- the gas-phase protolysis Pt(MeCp)(CH3)3 + CH3OH → Pt(CH3O)(MeCp)(CH3)2 + CH4: ωB97X-D3(BJ) Pt–O internuclear separation for the new bond in the first-listed product 2.00 Å, Mayer bond order (MBO) of the newly formed Pt–O bond in the first product 0.70, Hirshfeld atomic charge of platinum in product 1 0.55 e, length of the newly formed H–C bond in the second product 1.10 Å, Mayer bond order (MBO) of the newly formed H–C bond in the second product 1.00
- gas-phase protolysis Pt(acac)2 + HCOOH → Pt(HCOO)(acac) + Hacac, Hacac: acetylacetone (enol), acac: acetylacetonate: ωB97X-D3(BJ) Pt–O internuclear separation for the new bond in the first-listed product 2.07 Å, Mayer bond order (MBO) of the newly formed Pt–O bond in the first product 1.05, Hirshfeld atomic charge of platinum in product 1 0.36 e, length of the newly formed H–O bond in the second product 1.01 Å, Mayer bond order (MBO) of the newly formed H–O bond in the second product 0.86
- gas-phase silylation Pt(acac)2 + Si2H6 → Pt(SiH3)(acac) + SiH3OC(CH3)(CHC(CH3)(O)), acac: acetylacetonate: ωB97X-D3(BJ) r(Pt–O) of the reacting bond in the first reactant 1.99 Å, Mayer bond order in reactant 1 of the Pt–O bond involved in the reaction 1.21, Hirshfeld charge q_Pt in reactant 1 0.34 e, Si–Si distance of the second reactant's reacting bond 2.33 Å, Mayer bond order for the Si-Si bond of the second reactant that undergoes reaction 0.95, Hirshfeld charge of the reacting Si atom in the second reactant 0.2 e
- product complex of the gas-phase ligand exchange Pt(acac)2 + Al(CH3)3 → Pt(acac)(CH3) + Al(acac)(CH3)2, singlet; acac: acetylacetonate: ωB97X-D3(BJ) platinum–oxygen distance for the bond that the reaction cleaves 3.21 Å, Mayer bond order of the reaction's scissile Pt–O bond 0.00, aluminum–carbon distance for the bond that the reaction cleaves 3.29 Å, Mayer bond order of the reaction's scissile Al–C bond 0.11, Pt–C distance (bond formed in the reaction) 2.02 Å, Mayer bond order (MBO) of the Pt–C bond created during the reaction 0.95